DFT results

| formula | system | theory | remark | BE(C 1s) relative to E_vac of the surface prior to adsorption (single-line experimental calibration) [eV] |
|---|---|---|---|---|
| fluorinated (-111) facet of m-HfO2 (θ_F = 18.3 nm⁻²) | C atom (bonded to 3 H and C, and to Hf of the surface) of intact adsorbed AlMe2(OiPr), θ = 0.76 nm⁻² | PBEsol ΔSCF on r²SCAN+rVV10 geometries | its lab check passed, but had no case like this; the surface is metastable, as it has a lower form; a bond of the surface opens | 292.22 |